Computed values

With r²SCAN, from the optical spectrum, we obtain for HfTiN₂ (P6₃/mmc) (wavelength: 633, thickness: 10) a conduction-electron plasma energy of 3.36 eV.
With r²SCAN+DMFT at 600 K with no U on the anions, paramagnetic, from the conductivity under 0.5 eV, we obtain for Co₂AlRh₃S₈ (R3m) a DMFT plasma frequency from the optical conductivity below 0.5 eV of 1.08 eV.
With r²SCAN, we obtain for Sc₂CO (R3̄m) a total magnetic moment per atom of 0.00 μB/atom.
Calculations on ErBO₃ (erbium orthoborate) (P1̄) with PBE0, of the electrons alone, at long wavelengths yield a birefringence magnitude of 0.028 and a refr. index of 1.851. When ErBO3 (phase not stated) is measured, the refractive index is 1.825 (at 589 nm, greatest principal value).
With r²SCAN, we obtain for AcRhO₃ (Pnma) a total magnetic moment per atom of 0.00 μB/atom.
Calculations on Mg₃(SO₄)₂(OH)₂ (P4₃2₁2) with r²SCAN yield a Λ_50 at 300 K (phonon BTE, r2SCAN) of 17.0 nm and a four-phonon contribution to the total scattering rate of heat-carrying phonons at 300 K (BTE, r2SCAN) of 32.5 %.
Calculations on ZrTiTe₆ (Pm) with r²SCAN+rVV10 yield a volume per atom of 28.4 Å³ per atom.
Calculations on a (0001)-oriented KNa₁₁Al₄F₂₄ surface (R3) with r²SCAN yield a surface energy of 0.41 J/m2.